Simulation summary

HSE06-D3(BJ)//r2SCAN+rVV10 run on alpha-AlF3 (01-12) slab with one surplus AlF3 formula unit on the surface, ligand transfer F* + BCl3 → Cl* + BFCl2, which hands Cl to the added Al atom (originally bonded to 5 F; already with 2 Cl in place of as many F), A = 1.92 nm² per surface cell (remark: not checked against measurements; other bonds change too) finished: ΔE from separated reactants to adsorbed products, prior to desorption = 0.02 eV
harmonic transition-state theory on r2SCAN+rVV10//rev-vdW-DF2 run on O*-assisted conversion of Mo(acac)2* to Mo(CH3C(O)CC(CH3)O)(acac)* + OH* on Mo(110), acac: acetylacetonate (remark: the same calculation in rev-vdW-DF2 missed its lab check on barriers; the barrier may be too low, as DFT didn't follow the whole path) finished: log10 k_fwd (s⁻¹ per site, unit coverages) at 200 °C = -4.8, log10 k_fwd (s⁻¹ per site, unit coverages) at 300 °C = -1.9, log10 k_fwd (s⁻¹ per site, unit coverages) at 400 °C = 0.2, log10(k_rev/s⁻¹) at 300 °C, per site at unit coverages = 3.7
r2SCAN meta-GGA run on an N dangling bond (backed by two Si) near the interface of nitrided SiO2 on Si0.75Ge0.25(110) strained to Si, 0.2 Å into the Si0.75Ge0.25 from interface 2, Fermi level at the VBM of Si0.75Ge0.25, against H2 molecules (remark: one site in one model; not checked against measurements) finished: E_f from the H-passivated site, q = -1 = 1.90 eV
r2SCAN+rVV10 run on non-crystalline HfO2 with 6.7 surface OH groups per square nanometer, H2O adsorbed on a full inhibitor layer of pyrrole (bound by pyrrole + OH* → C4H4N* + H2O; 3.3 per nm²), slab cell with a surface area of 1.19 nm² (remark: this method missed its lab check on layers' densities and losses; one patch of a glass that a learned potential made) finished: ΔE_ads for the molecularly adsorbed state (negative = stable) = -1.11 eV
r2SCAN-D4//ωB97X-D3(BJ) run on the gas-phase dissociative electron attachment e⁻ + ZrCp2 → ZrCp + Cp⁻ (remark: not checked against measurements; a ground state's spin is unsure) finished: 0 K thermochemical threshold energy = 2.92 eV
DFT (PBEsol) run on lanthanum-doped ZrO2 in the polar Pca2_1 phase, La on 6.25% of cation sites with compensating V_O on 1.56% of O sites, (111) film, +1% biaxial strain, Zr30La2O63 SQS cell, single domain, axis 1 = long axis, axis 3 ∥ P (fluorite reference) (remark: not checked against measurements) finished: out-of-plane d33,f of a substrate-clamped film = -1.95 pm/V
HSE06 on r2SCAN+rVV10 geometries run on Y,Gd-codoped polar orthorhombic (Pca2_1) HfO2 with Y on 3.12% and Gd on 3.12% of the cation sites and compensating vacancies on 1.56% of the O sites, zero external stress, one special quasi-random Hf30YGdO63 cell, domain-wall-free switching with interchange of the spacer and polar layers (remark: not checked against measurements; may be too low, as this method's own top may lie elsewhere; another path to the same state is lower) finished: energy barrier for polarization reversal = 52.1 meV per formula unit
scalar-relativistic LDA run on isolated neutral Co–Bi atom pair, head-on impact, CM-frame energies, lowest electronic state obtained (remark: not checked against measurements) finished: r_min(E = 1000 eV) = 0.666 Å, r_min(E = 3000 eV) = 0.4881 Å